Simulation summary

BP (F-43m) with C replacing 1.56% of the B atoms (6.7×10²⁰ cm⁻³) (neutral dopants arranged periodically, fixed undoped r2SCAN cell, without spin-orbit interaction) was studied in LAK on r²SCAN geometries (remark: the same calculation in HSE06 missed its lab check), where its optical effective mass of the undoped host in the rigid-band approximation at the same electron concentration equals 0.378 m₀ and its unscreened Drude plasma frequency of the pure host with equivalent rigid-band electron doping equals 1.56 eV.
A Fe dopant on an Al site (Fe_Al) in InAlP₂ (space group P4̄m2) (chemical potentials referenced to the elemental phases) was studied in HSE06 hybrid DFT (remark: a hybrid suits this metal reservoir poorly; not checked against measurements), where its defect formation energy with EF halfway between the VBM and CBM equals 1.30 eV, its energetically most favorable charge state, Fermi level halfway between VBM and CBM equals -1 e, its formation energy at the VBM for charge state 0 equals 1.70 eV and its formation energy at the VBM for charge state -1 equals 2.44 eV.